compound  symmetry  method  effective mass of electrons [mₑ]
orthorhombic ordered PbCdS$_{1.5}$Te$_{0.5}$  #38  r2SCAN  0.40